rhombohedral CaSrO₂ (R3̄m)
functional: r2SCAN
electron effective mass m*: 0.54 m_e